Tetrakis(dimethylamido)hafnium adsorbed on a full inhibitor layer of bis(dimethylamino)dimethylsilane (bound by SiMe2(NMe2)2 → SiC4H12N* + C2H6N*; 1.3 per nm²) on uncovered cubic TaN(100) in a distorted form (1.54 nm² periodic slab model) was studied in r2SCAN+rVV10 (remark: not checked against measurements; its electronic state is in doubt; the ideal slab's distortion is peculiar to this cell), where its molecular adsorption energy (negative if bound) equals -0.87 eV.

Within rev-vdW-DF2//r2SCAN+rVV10, the reaction Ru(tmm)(CO)3 → Ru(tmm)(CO)2* + CO* (Ru(tmm)(CO)3 = tricarbonyl(trimethylenemethane)ruthenium) at a full inhibitor layer of acetic acid (bound by AcOH → C2H3O2* + ½ H2; 7.2 per nm²), less one molecule per cell, on bare Pt(111) (1.67 nm² cell) (remark: not checked against measurements; a spectator ligand has slipped on or left its metal; a surface atom is drawn up, over an unknown barrier; includes a rearrangement of the surface; the inhibitors move aside, over an unknown barrier) is found to have a reaction energy (from the separated reactants to the adsorbed products) of 2.07 eV.

Within r2SCAN+rVV10, the reaction MoO2Cl2 → MoO2Cl2* (between the inhibitors) at a full inhibitor layer of CF3C2H4SH (bound by CF3C2H4SH → C3H4SF3* + ½ H2; 5.9 per nm²), less one molecule per cell, on bare Mo(110) slab (1.54 nm² periodic slab model) (remark: not checked against measurements; the reference layer relaxed to a lower form; the top may be a constrained point on the way into the layer) is found to have a transition-state energy (relative to the separated reactants) of 0.07 eV and an activation barrier (from the adsorbed state) of 0.53 eV.

Within transition-state theory on optB88-vdW//r2SCAN+rVV10, bis(1-dimethylamino-2-propoxo)nickel adsorbed on bare Ru(0001) slab (1.57 nm² periodic slab model) (remark: not checked against measurements; the adsorbed molecule has a nearly broken bond) is found to have a Arrhenius activation energy of molecular desorption (250 °C) of 2.86 eV, a log10 of the rate constant of molecular desorption in s⁻¹ (150 °C) of -15.6, a log10 of the rate constant of molecular desorption in s⁻¹ (250 °C) of -9.1, a log10 of the rate constant of molecular desorption in s⁻¹ (350 °C) of -4.7 and a log10 of the rate constant of molecular desorption in s⁻¹ (450 °C) of -1.5.

Within transition-state theory on optB88-vdW//r2SCAN+rVV10, tricarbonyl(trimethylenemethane)ruthenium adsorbed on a full inhibitor layer of ethanol (bound by EtOH + OH* → C2H5O* + H2O; 4.5 per nm²) on hydroxylated monoclinic ZrO2(-111), with 4.5 bridging OH per nm² (1.33 nm² cell) (remark: not checked against measurements; with estimated vibrations) is found to have a Arrhenius activation energy of molecular desorption (250 °C) of 0.62 eV, a log10 of the rate constant of molecular desorption in s⁻¹ (150 °C) of 10.4, a log10 of the rate constant of molecular desorption in s⁻¹ (250 °C) of 11.8 and a log10 of the rate constant of molecular desorption in s⁻¹ (350 °C) of 12.8.

Within transition-state theory on r2SCAN+rVV10, the reaction GeCl4 → GeCl3* + Cl* on amorphous HfO2 with 6.7 OH per nm² (1.19 nm² cell, gas at 10 Pa) (remark: this method missed its lab check on sticking probabilities; a higher saddle may lie on the way; a lower path may exist; one patch of a glass that a learned potential made; with estimated vibrations) is found to have a log10 of the prefactor of the reaction from the adsorbed state in s⁻¹ (250 °C) of 12.9 and a log10 of the rate constant of the reaction from the adsorbed state in s⁻¹ (250 °C) of 7.4.

The reaction N-H* + MoCl5 → N-MoCl4* + HCl on Si(100)-(2×1), with one NH2 and one H on each dimer, and every NH2 on the same side of the row (1.18 nm² cell) was studied in HSE06-D3(BJ)//r2SCAN+rVV10 (remark: r2SCAN+rVV10 missed its lab check on barriers; a higher saddle may lie on the way; includes a rearrangement of the surface; the adsorbed molecule has a nearly broken bond; the saddle covers only part of the step; the saddle may be that of another motion), where its activation barrier (from the adsorbed state) equals 1.79 eV.

HfCl4 adsorbed on a full inhibitor layer of 1-hexene (bound by BuCHCH2 → C6H11* + ½ H2; 2.7 per nm²) on bare Cu(111) slab (1.48 nm² periodic slab model) was studied in optB88-vdW//r2SCAN+rVV10 (remark: not checked against measurements), where its molecular adsorption energy (negative if bound) equals -0.74 eV.

The reaction C6H11O* + H2 → C6H12O + H* at a full inhibitor layer of 3-hexyne (bound by hexyne + H* → C6H11*; 2.7 per nm²) on OH-terminated a-WO3 (4.1 OH/nm²) as a model for tungsten native oxide (1.46 nm² surface unit cell, gas-phase pressure of 10 Pa) was studied in transition-state theory on r2SCAN+rVV10 (remark: this method missed its lab check on layers' densities and losses; one patch of a glass that a learned potential made), where its Arrhenius activation energy of the reaction from the adsorbed state (250 °C) equals 2.31 eV, its log10 of the prefactor of the reaction from the adsorbed state in s⁻¹ (250 °C) equals 11.1, its log10 of the rate constant of the reaction from the adsorbed state in s⁻¹ (250 °C) equals -11.2, its log10 of the reverse rate constant in s⁻¹ (250 °C) equals 1.9 and its log10 of the reaction probability per collision (250 °C) equals -24.8.

The reaction Si3H8 → Si2H5* + SiH3* on bare (100)-oriented Si0.5Ge0.5 surface reconstructed into a p(2×2) pattern of tilted dimers (1.22 nm² periodic slab model) was studied in rev-vdW-DF2//r2SCAN+rVV10 (remark: not checked against measurements; one random arrangement of the alloy), where its reaction energy (from the separated reactants to the adsorbed products) equals -2.14 eV.

Within r2SCAN+rVV10, tricarbonyl(trimethylenemethane)ruthenium adsorbed on a full inhibitor layer of aniline (bound by aniline → aniline*; 1.3 per nm²), less one molecule per cell, on bare Ir(111) slab (1.59 nm² periodic slab model) is found to have a shortest distance from the molecule's C to the surface's Ir of 2.00 Å, a shortest distance from the molecule's Ru to the surface's Ir of 2.50 Å, a height of the precursor's Ru above the undisturbed layer's top heavy atom of -0.1 Å and a net Bader charge of the adsorbed molecule of -0.60 e.

The reaction Mo(NtBu)2(NMe2)2 → C12H29MoN4* + H* (by C-H scission; Mo(NtBu)2(NMe2)2 = bis(tert-butylimido)bis(dimethylamido)molybdenum) on amorphous RuO2 film on Ru(0001) bearing 3.8 OH/nm² (model of the native oxide on Ru) (1.57 nm² surface unit cell, gas-phase pressure of 10 Pa) was studied in transition-state theory on rev-vdW-DF2//r2SCAN+rVV10 (remark: this method missed its lab check on sticking probabilities; includes a change of the surface's moments; its electronic state is in doubt; one patch of a glass that a learned potential made; the product can fall back, so it assumes a further step that takes 1 s; with estimated vibrations), where its log10 of the net rate per site in s⁻¹, ignoring competing reactions (150 °C) equals -5.5, its log10 of the net rate per site in s⁻¹, ignoring competing reactions (250 °C) equals -4.5, its log10 of the net rate per site in s⁻¹, ignoring competing reactions (350 °C) equals -3.9 and its log10 of the net rate per site in s⁻¹, ignoring competing reactions (450 °C) equals -5.1.

The reaction O-H* + Ru(EtCp)2 → O-Ru(EtCp)* + EtCpH (Ru(EtCp)2 = bis(ethylcyclopentadienyl)ruthenium) at a full inhibitor layer of 1,3-dimethylimidazol-2-ylidene (bound by IMe + H* → C5H9N2*; 0.7 per nm²) on a-SiO2 (4.1 OH/nm²) (1.45 nm² surface unit cell, gas-phase pressure of 10 Pa) was studied in transition-state theory on optB88-vdW//r2SCAN+rVV10 (remark: not checked against measurements; one patch of a glass that a learned potential made; the product can fall back, so it assumes a further step that takes 1 s; the slab has a lower form; with estimated vibrations), where its log10 of the net rate per site in s⁻¹, ignoring competing reactions (250 °C) equals -10.5 and its log10 of the net rate per site in s⁻¹, ignoring competing reactions (350 °C) equals -8.8.

The reaction MoCl5 → MoCl4* + Cl* at a full inhibitor layer of iodoethane (bound by EtI → C2H5* + I*; 1.7 per nm²) on clean (100)-oriented TiN surface (1.78 nm² surface unit cell, gas-phase pressure of 10 Pa) was studied in transition-state theory on rev-vdW-DF2//r2SCAN+rVV10 (remark: not checked against measurements; its electronic state is in doubt; the inhibitors move aside, over an unknown barrier; the product can fall back, so it assumes a further step that takes 1 s; with estimated vibrations), where its log10 of the net rate per site in s⁻¹, ignoring competing reactions (250 °C) equals -1.5, its log10 of the net rate per site in s⁻¹, ignoring competing reactions (400 °C) equals -1.0 and its log10 of the net rate per site in s⁻¹, ignoring competing reactions (550 °C) equals -0.7.

Within r2SCAN+rVV10, an inhibitor layer of (3-aminopropyl)triethoxysilane (bound by APTES + H* → SiC7H18NO2* + C2H6O) on amorphous Al2O3 with 7.2 OH per nm² (1.11 nm² cell) (remark: this method missed its lab check on layers' densities and losses; one more molecule would fit; one patch of a glass that a learned potential made; the slab has a lower form) is found to have a reaction energy per added molecule (from 0 to 0.9 per nm²) of -2.16 eV.

The reaction MoCl5 → MoCl5* (between the inhibitors) at a full inhibitor layer of pinacolborane (bound by HBpin → BC6H12O2* + ½ H2; 2.7 per nm²) on bare W(110) slab (1.48 nm² surface unit cell, gas-phase pressure of 10 Pa) was studied in transition-state theory on r2SCAN+rVV10 (remark: not checked against measurements; each molecule is taken to wait as the bound ion; from a constrained structure, not a true saddle; the adsorbed precursor is ionized, so this holds only at about one per cell; the inhibitors move aside, over an unknown barrier; the top may be a constrained point on the way into the layer; with estimated vibrations), where its log10 of the net rate per site in s⁻¹, ignoring competing reactions (250 °C) equals 1.3, its log10 of the net rate per site in s⁻¹, ignoring competing reactions (400 °C) equals 3.6 and its log10 of the net rate per site in s⁻¹, ignoring competing reactions (550 °C) equals 4.0.